* rutile tin dioxide (P4<sub>2</sub>/mnm, tetragonal), Al atom occupying a Sn lattice site neighboring a F atom occupying an O lattice site (Al<sub>Sn</sub>–F<sub>O</sub>), charge +1, spin 1/2, about Cs symmetry, nucleus: Sn with 6 O at 2.06 to 2.07 Å, 4.62 Å from the atom with the most spin: DD-PBE0 on HSE06 geometries net spin on the atom (in its Voronoi cell) 0.000 electrons
* α-cristobalite SiO2(101) with 4.9 single silanols per nm², reaction O-Co(C5H5)* + HCOOH → O-Co(O2CH)* + CpH (co-reactant's ligand exchange; following O-H* + CoCp2 → O-Co(C5H5)* + CpH; the grafted Co is bonded to one O and one OH of the surface), 1.63 nm² cell: r²SCAN+rVV10 (remark: not checked against measurements; its electronic state is in doubt; the reference surface isn't in its lowest form) adsorption energy before reaction (negative if bound) -1.08 eV, reaction energy (from the separated reactants to the separated products) -0.07 eV, reaction energy (from the separated reactants to the separated products, at the best site found) -0.18 eV, reaction energy (from the separated reactants to the adsorbed products, before desorption) -0.49 eV
* the reaction Ni(CH2CHCH2)(Cp)* → Ni(Cp)* + CH2CHCH2* on Ni/Si-terminated NiSi(111) precovered with 5.2 Cl per nm², 1.16 nm² cell: r²SCAN+rVV10//rev-vdW-DF2 (remark: the same calculation in rev-vdW-DF2 missed its lab check on clean surfaces' barriers; the layer rearranges into a higher form than its reference, and a lower one may exist; the search may have missed a lower arrangement of the layer; it binds differently on the clean surface) energy of the transition state less that on the clean surface, both relative to the gas 1.91 eV
* Ga<sub>2</sub>O<sub>3</sub> in the amorphous state, Ga atom (with a share of the trapped electrons; neighbours O at 1.84, 1.88 and 1.95 Å; nearest metal Ga at 2.42 Å; 2.97 Å from the defect) at interstitial H (charge -1; as a hydroxyl; nearest metals Ga at 2.4 Å, Ga at 2.5 Å, Ga at 2.8 Å, Ga at 3.0 Å and Ga at 3.0 Å): r²SCAN ΔSCF (remark: not checked against measurements; a learned potential made the glass; metals trap two of the electrons; includes a lasting rearrangement of the glass; without the cell's charged background, about 0.2 eV higher per unit of positive charge) core-level Ga 2p binding-energy shift (relative to its element's mean in the defect-free film) -0.03 eV
* Cl substituting for Si at the coincidence interface of Si-terminated NiSi2(111) with N-terminated TiN(111), one solute atom per 0.88 nm², matched at 7:12 surface cells, rotated by 10.9°, TiN strained by -2.8% and -2.8%: DFT-r2SCAN (remark: not checked against measurements; an idealized interface, with no sites tried inside the TiN; the solute relaxes over 1 Å off that site) segregation energy from a substitutional site in bulk NiSi2 (negative if bound) (most stable site) -1.65 eV
* As substituting for Si at the Σ9 (221)[1-10] symmetric tilt grain boundary in diamond-cubic Si, most stable site, charge 0, one solute atom per 1.33 nm²: DFT-r2SCAN (remark: a carrier is delocalized, so it depends on the cell's size) shortest As-Si distance from the solute 2.37 Å, Bader charge of the As solute -1.26 e, Voronoi volume of the As solute 20.4 Å³
* C vacancy with added 2 H near the interface of SiO2 on the polar faces of 4H-SiC, distance from interface 1 3.8 Å, within 4H-SiC, (0001) Si-face in contact with SiO<sub>2</sub>: DFT-r2SCAN (remark: one site in one model; this method missed its lab check) Si-H bond length (charge state 0) 1.469 Å, harmonic Si-H stretch wavenumber (charge state 0) 2178 cm-1, anharmonic Si-H stretch wavenumber (charge state 0) 2104 cm-1, harmonic Si-D stretch wavenumber (charge state 0) 1567 cm-1, anharmonic Si-D stretch wavenumber (charge state 0) 1527 cm-1
* gas-phase dissociative ionization e⁻ + ZrF3(NMe2) → ZrF3 + NMe2⁺ (rearranged) + 2 e⁻: CCSD(T)//ωB97X-D3(BJ) (remark: not checked against measurements) thermochemical threshold energy at 0 K 9.70 eV
* Rh (Fm-3m), free-standing 3.08 nm thick (111) film, 14 atomic layers, with 8 O atoms/nm² adsorbed in an ordered layer on the top face, 300 K, current along [1-21]: PBEsol on rescaled r²SCAN geometries (remark: not checked against measurements; for the clean film: functionals differ widely on its moments) ratio to the clean film's ballistic conductance (along the same crystal direction) 0.871
* reaction of In(OH)<sub>2</sub>(H<sub>2</sub>O)–OIn(OH)<sub>2</sub>(H<sub>2</sub>O) (model compound for In<sub>2</sub>O<sub>3</sub>) with HF and the H<sub>3</sub>O⁺ ion that cleaves the In–O linkage in water, 3 additional explicit water molecules, 1 M preassociated etchant, incoming ligand binds to the metal first: ωB97M-V/C-PCM//B3LYP-D4 (remark: this method missed its lab check; includes the metal's uptake of water; the metal may hold too few waters; forms with a further bridge, which can be much lower, were left out) Gibbs energy of the first transition state relative to the separated reactants (In-F forms, 25 °C) -137.5 kJ/mol, Gibbs energy of the second transition state relative to the separated reactants (2 H transfers, 25 °C) -121.3 kJ/mol, Gibbs energy of the second intermediate relative to the separated reactants (with the bond whole and a new group other than water on the metal, 25 °C) -134.0 kJ/mol, Gibbs energy of the third transition state relative to the separated reactants (In-O breaks, 25 °C) -129.4 kJ/mol, Gibbs energy of the product complex relative to the separated reactants (25 °C) -159.9 kJ/mol
* the reaction N2O* → NO* + N* on Mo(110) precovered with 8.9 Cl per nm², 1.12 nm² cell: r²SCAN+rVV10//rev-vdW-DF2 (remark: not checked against measurements; the layer rearranges into a higher form than its reference, and a lower one may exist; an adsorbed state may be short-lived) reaction energy (each species adsorbed separately) -1.66 eV
* gaseous Fe(CO)3(thf), name: tricarbonyl(tetrahydrofuran)iron: G0W0@ωB97X-D3(BJ)//ωB97X-D3(BJ) (remark: not checked against measurements) binding energy of occupied level 13 (counted from the highest, with levels of like energy grouped) 13.8 eV, binding energy of occupied level 14 (counted from the highest, with levels of like energy grouped) 14.8 eV, binding energy of occupied level 15 (counted from the highest, with levels of like energy grouped) 15.0 eV, binding energy of occupied level 16 (counted from the highest, with levels of like energy grouped) 15.1 eV, binding energy of occupied level 17 (counted from the highest, with levels of like energy grouped) 15.3 eV, binding energy of occupied level 18 (counted from the highest, with levels of like energy grouped) 15.6 eV
* non-crystalline InGaZnO<sub>4</sub> formed by cooling at 270 kelvin per picosecond, In atom (neighbours O at 2.03, 2.07, 2.15, 2.22 and 2.27 Å; nearest metal Ga at 3.01 Å; 2.2 Å from the defect) at an O vacancy (charge +2; the missing O was bonded to 1 In, 1 Ga and 1 Zn; nearest metals Zn at 1.9 Å, In at 2.2 Å, Zn at 2.5 Å, Ga at 3.1 Å and Zn at 3.4 Å): LAK ΔSCF on r²SCAN geometries (remark: not checked against measurements; a learned potential made the glass; includes a lasting rearrangement of the glass; without the cell's charged background, about 0.2 eV higher per unit of positive charge) core-level In 3d binding-energy shift (relative to its element's mean in the defect-free film) 0.13 eV
* ordered Hf<sub>0.5</sub>Zr<sub>0.5</sub>O<sub>2</sub> (P2<sub>1</sub>, monoclinic), Mn atom occupying a Zr lattice site (Mn<sub>Zr</sub>), ordered alloy: DD-RSH-CAM (remark: a charge may not be stable; the carriers may be the host's own; a further charge may be stable; this method missed its lab check) lowest stable charge -3 e
* 4H-silicon carbide, Be atom occupying a Si lattice site neighboring a Mg atom occupying a Si lattice site (Be<sub>Si</sub>–Mg<sub>Si</sub>), 4H polytype, charge -1, spin 1/2, on the hexagonal site of Si and the hexagonal site of Si, about C1 symmetry, nucleus: C with 1 Be at 1.78 Å, 2 Si at 1.86 Å and 1 Mg at 2.19 Å, 3.6 Å from the atom with the most spin: DFT-HSE06 (remark: may be spin-contaminated) isotropic ¹³C hyperfine coupling a 9.16 MHz, axial ¹³C hyperfine coupling b (A∥ = a + 2b) 26.0 MHz, net spin on the atom (in its Voronoi cell) 0.271 electrons, net s spin on the atom (in its PAW sphere) 0.006 electrons, net p spin on the atom (in its PAW sphere) 0.141 electrons
* diffusion of the N self-interstitial in bulk rock-salt TiN: DFT-r2SCAN (remark: not checked against measurements) migration barrier 0.64 eV
* polar Pca2_1 Hf<sub>0.5</sub>Zr<sub>0.5</sub>O<sub>2</sub>(001) slab between the O faces of two IrO<sub>2</sub>(100) electrodes shorted together, 8 cation planes thick, ordered alloy, rutile IrO2 strained to fit the film, abrupt single-domain model, polarization counted from cubic fluorite, with 1/2 O added and 1/2 H added for each outermost cation at its top interface, polarized away from the top interface: RPBE on r²SCAN+rVV10 geometries (remark: the same calculation in HSE06 missed its lab check) electron barrier (interface that the polarization points away from) 3.41 eV, electron barrier (interface that the polarization points toward) 1.37 eV, hole barrier (interface that the polarization points away from) 0.75 eV, hole barrier (interface that the polarization points toward) 2.79 eV
* amorphous indium gallium zinc oxide with an atomic ratio of In:Ga:Zn = 10:1:1, O atom (bonded to 3 In; 3.56 Å from the defect) at an O vacancy with one H 3.6 Å away (charge -1; as H on metal; the missing O was bonded to 3 In and 1 Zn; the metals nearest to the vacant site are In at 1.7 Å, In at 2.0 Å, In at 2.3 Å, In at 3.5 Å and In at 3.9 Å): HSE06 on r²SCAN geometries (remark: such values missed their lab check; a learned potential made the glass; it may ionize in a larger cell; metals trap two of the electrons, and in HSE06 such forms are almost never as stable as charge +1) quadrupole coupling C_Q of ¹⁷O -5.31 MHz
* amorphous In-Zn oxide (In:Zn = 1:3), In atom (bonded to 5 O; to 6 O without the defect; 2.51 Å from the defect) at an O vacancy (charge +2; the missing O was bonded to 2 In and 2 Zn; nearest metals Zn at 2.1 Å, Zn at 2.5 Å, In at 2.5 Å, Zn at 2.9 Å and In at 2.9 Å): LAK on r²SCAN geometries (remark: such values missed their lab check, which had only other elements; a learned potential made the glass; includes a lasting rearrangement of the glass) quadrupole coupling C_Q of ¹¹⁵In -218 MHz
* β-Si<sub>3</sub>N<sub>4</sub>(0001) surface with 6.0 NH<sub>2</sub> and 6.0 NH groups per nm², etch step (*N)SiF3 + HF(g) + HF(g) → *NH + HF(g) + SiF4(g) (HF breaking the last Si-N back bond, with a second HF as the proton's relay; once the site has reacted with 2 HF; the site also has a dative bond), A = 1.50 nm² per surface cell: ωB97M-V//r²SCAN+rVV10 (remark: r2SCAN+rVV10 missed its lab check on barriers; a higher saddle may lie on the way; a lower path may exist; the reference surface relaxed to a lower form; the saddle covers only a later part of the step; the saddle covers only part of the step) reverse barrier (from the adsorbed products) 2.45 eV
* pristine Cu(100), surface Cu atom (bonded to 8 Cu, and to C of the adsorbate; 0.1 Å above the adsorbate-free surface's top heavy atom; one of 2 alike) beside the adsorbed product of the step AlMe3 → AlMe2* + Me*, adsorbed at an areal density of 0.99/nm²: r²SCAN on r²SCAN+rVV10 geometries (remark: the product may have lower forms) Bader charge of Cu (ground state) 0.16 e, Bader charge of Cu (with the core hole, counting its charge) 0.65 e, range of the initial-state Cu 2p3/2 shifts over the like atoms (highest less lowest) 0.14 eV
* gas-phase dissociative ionization e⁻ + NbCl4(OtBu) → NbCl3(OtBu) + Cl⁺ + 2 e⁻: ωB97M-V//ωB97X-D3(BJ) (remark: not checked against measurements) thermochemical threshold energy at 0 K 16.06 eV
* amorphous Ga-Zn oxide (Ga:Zn = 2:1), O atom (neighbours Ga at 1.77 Å (which has 4 O), Ga at 1.85 Å (3 O), Zn at 2.20 Å (5 O); 3.14 Å from the defect) at an O vacancy (charge 0; the missing O was bonded to 2 Ga and 2 Zn; nearest metals Ga at 1.6 Å, Ga at 1.8 Å, Zn at 2.5 Å, Zn at 2.6 Å and Zn at 2.8 Å): HSE06 on r²SCAN geometries (remark: such values missed their lab check; a learned potential made the glass) quadrupole coupling C_Q of ¹⁷O -5.94 MHz, field-gradient asymmetry η 0.43
* tetragonal ordered Ga<sub>0.5</sub>Al<sub>0.5</sub>Sb (P-4m2, tetragonal), Rh atom occupying an Al lattice site (Rh<sub>Al</sub>), alloy with ordered site occupancies, growth conditions best suited to forming the defect, μ_Rh − μ_Rh(elemental) = -1.83 eV, μ_Al − μ_Al(elemental) = -0.48 eV: r²SCAN+rVV10 with HSE06 band edges (remark: the defect may not keep this charge in a larger cell; not checked against measurements) formation energy with Fermi level at valence band top (charge +2) 3.05 eV, formation energy with Fermi level at valence band top (charge -3) 6.46 eV